Formula  Space group  Theory  Resistivity times mean free path along worst axis [×10⁻¹⁶ Ω m²]
monoclinic In2AuBa2  C2/m, No. 12  r²SCAN  47.3